First-principles data

According to ωB97M-V//ωB97X-D3(BJ), the gas-phase ligand exchange PtCl2(CO)2 + Al(CH3)3 → Pt(CH3)Cl(CO)2 + Al(CH3)2Cl (remark: not checked against measurements) has an activation enthalpy at 298 K (from separated reactants, singlet path) of -4.5 kJ/mol.

According to LAK on r2SCAN geometries, an O atom (bonded to 2 In and 1 Zn; 3.61 Å from the defect) at an O vacancy (charge 0; the missing O was bonded to 1 Ga and 2 Zn; nearest metals Ga at 1.5 Å, Zn at 1.6 Å, Zn at 1.7 Å, Zn at 3.2 Å and Ga at 3.3 Å) in amorphous In-Ga-Zn oxide (In:Ga:Zn = 1:1:2) (remark: such values missed their lab check; a learned potential made the glass) has a quadrupole coupling C_Q of ¹⁷O of 4.86 MHz.

At the harmonic transition-state theory on rev-vdW-DF2 level, the reaction Sc(Me-amd)3* → Sc(Me-amd)2* + Me-amd* on Al/Sc-terminated Al3Sc(111) (Me-amd: N,N'-dimethylacetamidinate) (remark: this method missed its lab check on barriers) shows a log10 of the forward rate constant in s⁻¹ (200 °C) of 10.2, a log10 of the forward rate constant in s⁻¹ (300 °C) of 10.6, a log10 of the forward rate constant in s⁻¹ (400 °C) of 10.8, a log10 of the backward rate constant in s⁻¹ (300 °C, per site at unit coverages) of 6.8 and a log10 of the reaction probability per collision from the gas (300 °C) of 0.0.

At the ωB97M-V//ωB97X-D3(BJ) level, the gas-phase reaction HCl + cyclo[NHSiH2NHSiH2] → NH2SiH2NHSiH2Cl (second reactant: a molecular model of a silazane ring of two Si; surface modeled: silicon nitride) (remark: not checked against measurements; a structure keeps a stray imaginary mode) shows an activation enthalpy at 298 K (from separated reactants, singlet path) of 17.3 kJ/mol.

According to r2SCAN-D4//ωB97X-D3(BJ), the gas-phase dissociative ionization e⁻ + MoCp2Cl2 → MoCp2Cl + Cl⁺ + 2 e⁻ (remark: not checked against measurements) has a thermochemical threshold energy at 0 K of 15.98 eV.

According to HSE06 on r2SCAN geometries, an In atom (neighbours O at 2.10, 2.18, 2.18, 2.22, 2.25 and 2.34 Å; nearest metal Zn at 2.98 Å; 3.66 Å from the defect) at interstitial H (charge 0; as H on metal; nearest metals Zn at 1.7 Å, In at 1.9 Å, In at 3.4 Å, In at 3.5 Å and Zn at 3.6 Å) in amorphous In-Ga-Zn oxide (In:Ga:Zn = 3:1:1) (remark: a learned potential made the glass; the structure isn't a minimum in HSE06; this form is never the stable one in HSE06) has a net s spin on the atom (in its PAW sphere) of -0.002 electrons, a net p spin on the atom (in its PAW sphere) of -0.002 electrons and a net d spin on the atom (in its PAW sphere) of 0.001 electrons.

According to rev-vdW-DF2, CH3CHCH* → CH3CCH* + H* on Ir(111) (remark: not checked against measurements) has a reaction energy (each species adsorbed separately) of -0.45 eV.

According to r2SCAN+rVV10, the etch step (*O)3Si(NH2) + H2O(g) → (*O)2Si(NH2)(OH) + *OH (H2O breaking the Si-O back bond) on hydroxylated α-cristobalite SiO2(101) (4.9 OH/nm², single silanols) (cell area 1.63 nm²) (remark: not checked against measurements) has an adsorption energy before reaction (negative if bound) of -0.60 eV, a reaction energy (from the separated reactants to the product) of 0.48 eV and a reaction energy (from the separated reactants to the product, at the best site found) of -0.19 eV.

At the r2SCAN level, solute Li atoms in tungsten (W) in #229 (remark: this method missed its lab check on differences between solutes) shows an equilibrium activation energy of diffusion by vacancies, from its most stable site of 5.45 eV.

At the r2SCAN level, an O atom (bonded to 3 In at 2.06 to 2.11 Å) (the higher in coupling of 2 such) in amorphous In-Ga-Zn oxide (In:Ga:Zn = 10:1:1) (defect-free, quenched sample 1) (remark: such values missed their lab check; a learned potential made the glass) shows a quadrupole coupling C_Q of ¹⁷O of 6.01 MHz and a field-gradient asymmetry η of 0.11.

At the transition-state theory on rev-vdW-DF2//r2SCAN+rVV10 level, the reaction [C5H7O2]* + Ru(EtCp)2 → EtCp* + [C5H7O2]Ru(EtCp)* (Ru(EtCp)2 = bis(ethylcyclopentadienyl)ruthenium) at a full inhibitor layer of acetylacetone (enol) (bound by Hacac + OH* → C5H7O2* + H2O; 3.6 per nm²), less one molecule per cell, on a-Al2O3 with a surface OH coverage of 7.2 per nm² (supercell area 1.11 nm², p_gas = 10 Pa) (remark: not checked against measurements; from a constrained structure, not a true saddle; one patch of a glass that a learned potential made; the final products' energy is unknown; the slab has a lower form; with estimated vibrations) shows a log10 of the net rate per site in s⁻¹, ignoring competing reactions (150 °C) of -69.0, a log10 of the net rate per site in s⁻¹, ignoring competing reactions (250 °C) of -56.3 and a log10 of the net rate per site in s⁻¹, ignoring competing reactions (350 °C) of -47.7.

At the r2SCAN + spin-orbit coupling level, CsCl-type ScRh (r2SCAN-optimized geometry) shows a ballistic conductance per area (across the (001) plane) of 0.409 ×10¹⁵ S/m², a ballistic conductance per area (across the (110) plane) of 0.424 ×10¹⁵ S/m² and a ballistic conductance per area (across the (111) plane) of 0.428 ×10¹⁵ S/m².